DFT results

crystal & symmetry & theory & magnetic moment [μ_B/atom] \\
\hline
quadruple perovskite NaCu3Ru4O12 & - & r2SCAN & 0.30 \\
Ti3CdTlB4 & P3m1 & r2SCAN & 0.00 \\
GaAs & Pnnm & r2SCAN & 0.00 \\
Sc5SiN5 & P4/mmm & r2SCAN & 0.00 \\
Y3Pd15Bi2 & P4/mmm & r2SCAN & 0.00 \\
CsAsO3 & P21/c & r2SCAN+rVV10 & 0.00 \\
Pd4In3Ga & P31 & r2SCAN & 0.00 \\
Nb11WB12 & Amm2 & r2SCAN & 0.00 \\
Pa3AsN4 & R-3m & r2SCAN & 0.00 \\
Nb2AsSe2 & P63/mmc & r2SCAN & 0.00 \\
MnP-type VS & - & BEEF-vdW & 0.00 \\
spinel-type Li2MoO4 & - & r2SCAN+U+rVV10 & 0.00 \\
VFe5CoPd & P4/mmm & r2SCAN & 0.00 \\
SrIr3Ge3 & I4/mmm & r2SCAN & 0.00 \\
Ba6Pt2Se & C2/m & r2SCAN+rVV10 & 0.00 \\
Zn7BeTeSe7 & P3m1 & r2SCAN & 0.00 \\